An O atom (neighbours In at 2.05 Å (which has 4 O), In at 2.25 Å (6 O), In at 2.27 Å (6 O), Zn at 2.28 Å (4 O); 1.96 Å from the defect) at an O vacancy (charge +2; the missing O was bonded to 1 In and 3 Zn; nearest metals Zn at 1.9 Å, Zn at 2.1 Å, In at 2.2 Å, Zn at 2.5 Å and Zn at 3.6 Å) in amorphous In-Ga-Zn oxide (In:Ga:Zn = 1:1:4) was studied in r2SCAN with a full core hole (remark: such values missed their lab check; a learned potential made the glass), where its shift of the onset of the O K-edge absorption (relative to the same atom without the defect) equals -0.99 eV and its shift of the centroid of the O K-edge absorption (relative to the same atom without the defect) equals -0.81 eV.